germanium, substitutional Si paired with substitutional Sn (Si_Ge–Sn_Ge), at the measured lattice, charge 0, atom: Ge with 3 Ge at 2.44 Å and 1 Sn at 2.58 Å, 2.6 Å from the defect | PBEsol ΔSCF on r2SCAN geometries (remark: such values missed their lab check; one k-point can split like atoms by about 0.3 eV) | core-level Ge 2p binding-energy shift (relative to the perfect crystal): -0.09 eV